r2SCAN run on Na8TiP4 (Fd-3m, #227) finished: distance to the convex hull = 0.0 meV/atom, E_coh per atom = 2.71 eV atom⁻¹, mass per unit volume = 1.97 g/cm³
r2SCAN run on BaIr2Ga5 (Immm, #71) finished: second-order elastic constant C11 = 123 GPa, second-order elastic constant C12 = 46.9 GPa, second-order elastic constant C13 = -0.8 GPa, second-order elastic constant C22 = 120 GPa, second-order elastic constant C23 = 24.1 GPa, second-order elastic constant C33 = 66.6 GPa